- HfO2: polar orthorhombic HfO2 with 1 C and 3 Si added, and 3 Hf removed, structure 9a39f1: DFT (r2SCAN) energy referenced to the starting point -0.29 eV
- Si: silicon with 2 Si removed, in charge state −1, structure b60836: PBEsol energy referenced to the starting point -1.29 eV
- SiC: 4H-SiC with 3 O added and 1 C removed, in charge state +2, structure ca8a19: PBEsol energy referenced to the starting point -2.08 eV
- Al2O3: the α-Al2O3(0001) surface with 2 Cl and 2 H added, structure 010bfa: PBEsol energy referenced to the starting point 0.65 eV